DFT results

When the band of the Si-O stretch of OH bonded to Si (mixed with the motion of the slab's own bonds; 3 modes per cell) at the reacting site after the step Ga-O-H* + HfCl4 → Ga-O-HfCl3* + HCl (earlier: GaMe3 binds at O-H and loses Me as CH4, then H2O replaces the grafted group's Me with OH, releasing CH4 (twice)) on α-cristobalite SiO2(101) with 4.9 single silanols per nm² (1.6 nm² cell) is calculated with r2SCAN+rVV10 (remark: not checked against measurements; the product may have lower forms), the out-of-plane IR intensity per cell is 140 km/mol.